Computed values

formula & case & theory & remark & log10 of the equilibrium fractional coverage by the intact molecule, ignoring reactions (250 °C) \\
\hline
methylated a-SiO$_{2}$ slab modeling SiOCH, bearing 2.8 Si-CH$_{3}$ groups and 1.4 OH groups per nm² & (cyclopentadienyl)trimethoxohafnium adsorbed, 1.45 nm² periodic slab, gas held at 10 Pa & transition-state theory on ωB97M-V//r2SCAN+rVV10 & not checked against measurements; one patch of a glass that a learned potential made; the slab may have a lower form & -7.0 \\